Within HSE, a S–Nb defect pair (S(O)–Nb(Hf)) in monoclinic HfO₂ (charge -1, spin 1, on the O site with 3 Hf at a mean 2.08 Å, about C1 symmetry, nucleus: O with 3 Hf at 2.12 to 2.23 Å and 1 Nb at 2.17 Å, 2.17 Å from the atom with the most spin) is found to have a principal component of A(¹⁷O) with the smallest absolute value of -0.03 MHz, a principal component of A(¹⁷O) with the second-largest magnitude of 3.48 MHz, a ¹⁷O HFC principal value Aii (greatest in magnitude) of -5.16 MHz and a core contribution to the ¹⁷O Fermi contact term of 1.82 MHz.